Simulation summary

Q: What does r2SCAN + spin-orbit coupling give for Y4RuCd in F-43m (r2SCAN structure)?
A: The mean Fermi velocity is 1.16 ×10⁵ m/s.

Task: estimate the RPBE on r2SCAN geometries result for one impact of a neutral 15 eV Ar atom on Br-terminated Si(100)-(2×1) (one Br per dimer atom) (incident along the normal, aimed at a point 0.1 Å from the middle of the widest gap between the top atoms, on a line that passes 1.90 Å from Si 1.2 Å below the top and 0.15 Å from Si 2.5 Å below the top, slab at 0 K) (remark: not checked against measurements; a longer run might end differently; one trajectory, not a mean; too near zero to tell its sign).
Answer: lasting energy change (of the relaxed slab holding the Ar and whatever left it, at rest, over the untouched slab and the free projectile) 0.15 eV

Task: estimate the harmonic transition-state theory on optB88-vdW//rev-vdW-DF2 result for *CH3N(C)CH2 → *CH3N(C)CH + *H over Rh(111) (remark: the same calculation in rev-vdW-DF2 missed its lab check on barriers).
Answer: log10 of the forward rate constant in s⁻¹ (200 °C) 6.0, log10 of the forward rate constant in s⁻¹ (300 °C) 7.4, log10 of the forward rate constant in s⁻¹ (400 °C) 8.4 and log10 of the backward rate constant in s⁻¹ (300 °C, per site at unit coverages) 7.3

Q: What does RPBE-D3//r2SCAN+rVV10 give for SiH3(NMe2) adsorbed on hydroxylated bixbyite Y2O3(111), with 3.1 bridging OH per nm² (molecular adsorption, coverage 0.52 nm⁻²) (remark: not checked against measurements)?
A: The adsorption energy (negative if bound) is -1.08 eV.

Task: estimate the PBEsol + Landauer transport result for C-for-Si substitution at the (110) twin boundary of MnP-structure NiSi (areal solute density 2.94 atoms/nm²) (remark: the same calculation in r2SCAN missed its lab check on pure metals' clean boundaries).
Answer: specific resistance added to the clean boundary's 0.73 fΩ m², specific resistance 1.87 fΩ m², mean electron reflection probability 53.6 % and Landauer conductance per area 0.2858 ×10¹⁵ S/m²

Q: What does HISS give for a near-interface Si dangling bond with two Si and one O back-bonds at SiO2 on Si-strained Si0.75Ge0.25(001) (0.7 Å into the Si0.75Ge0.25 from interface 2, total charge -1, reaction: Si-H → H in one of that atom's back bonds) (remark: one path at one site in one model; a carrier stays in the bands, so the reacting atoms have another charge; the same calculation in HSE06 missed its lab check)?
A: The forward barrier is 2.16 eV, the reverse barrier is 0.10 eV and the reaction energy (final less initial state) is 2.06 eV.

Q: What does r2SCAN+rVV10 give for an O atom (bonded to H and S; donating an H bond to O) of intact adsorbed MeSO3H on p(2×1)-O/Mo(110) (0.5 ML, threefold hollow) (adsorption density 0.89 nm⁻²) (remark: at best metastable, as a reacted form is lower)?
A: The bond length O-H is 1.04 Å, the bond length O-S is 1.54 Å, the hydrogen-bond length from H to its acceptor (donated to O) is 1.48 Å and the height above the adsorbate-free surface's top heavy atom is 2.4 Å.

Task: estimate the r²SCAN result for an O atom (bonded to 2 In, 1 Ga and 1 Zn; 2.96 Å from the defect) at interstitial H (charge -1; as H on metal; nearest metals In at 1.9 Å, In at 2.3 Å, Ga at 3.2 Å, In at 3.2 Å and In at 3.3 Å) in amorphous InGaZnO4 of low density (5.53 g/cm³) (remark: not checked against measurements; a learned potential made the glass; usually not the lowest form at this charge; without the cell's charged background, about 0.2 eV higher per unit of positive charge; with the core hole its sign may differ).
Answer: initial-state O 1s binding-energy shift (relative to its element's mean in the defect-free film) -0.60 eV and initial-state O 1s binding-energy shift (relative to the same atom without the defect) -0.19 eV